Simulation summary

* an O vacancy near the interface of amorphous Y2O3 on amorphous SiO2, 1.3 Å into the amorphous Y2O3 from interface 1, at a site bonded to 4 Y: HISS (remark: one site in one model; the same calculation in HSE06 missed its lab check) ε(+1/0) − E_VBM, a-Y2O3 4.80 eV